Simulation summary

AgSn3 (space group Cmmm) by r²SCAN → crystal density 7.796 g/cm^3, average nearest-neighbor distance 3.231 Å, lattice parameter a 6.566 Å, lattice constant b 8.750 Å, unit-cell edge length c 3.441 Å, mean bond length between the Sn site and its 12 nearest neighbours 3.275 Å
Ti₂CaBaO₆ (space group #121) by LDA → crystal density 5.265 g/cm^3, average nearest-neighbor distance 2.076 Å, lattice parameter a 5.453 Å, unit-cell edge length c 7.831 Å, mean bond length between the Ba site and its 12 nearest neighbours 2.751 Å